| Crystal | Space group | Method | Magnetic moment per atom [μ_B/atom] |
|---|---|---|---|
| CuCrCl₄F | C2/c | r²SCAN+U | 0.0 |